Task: estimate the HSE06 result for cubic LiTiIrSn (F-43m).
Answer: elastic stiffness c44 106.2 GPa, ν (Hill average) 0.289, polycrystalline P-wave velocity 5.234 km s⁻¹, transverse sound velocity v_t of the polycrystalline aggregate 2.852 km s⁻¹ and Debye temperature (elastic) 381.9 K

Q: What does PBEsol+DMFT give for tetragonal TiNb2Pb (P42/mmc)?
A: The largest local d moment surviving at long times in the paramagnet is 0.406 μB, the maximum short-time (τ = 0) d-shell moment is 1.760 μB and the quasi-particle mass in units of the bare band mass is 1.246.

Q: What does MACE-MPA-0 (machine-learned potential) give for rhombohedral MgCdMn2Te4 (R3m) (remark: not the ground state)?
A: The average volume per atom is 34 Å³ per atom.

Task: estimate the EAM (force field) result for orthorhombic Ag5Cu3 (Amm2) (-1.6% [010] uniaxial strain).
Answer: strain energy 0.740 meV/atom and uniaxial stress σ (positive in tension) -1.019 GPa

Q: What does HSE06 give for rhombohedral Nb2Co3Cu (R-3m)?
A: The bulk modulus B is 226 GPa.

Task: estimate the r2SCAN result for orthorhombic Pt3Ni4 (Immm) (FM).
Answer: average volume per atom 13 Å³ per atom

Q: What does LDA give for trigonal ordered WS1.75Te0.25 (P3m1) (remark: doubtful: it includes the strain energy of another functional's geometry)?
A: The heat of formation is -0.8 eV per atom.

Q: What does r2SCAN give for SrAu2SiS4 (I222)?
A: The average volume per atom is 24 Å³ per atom.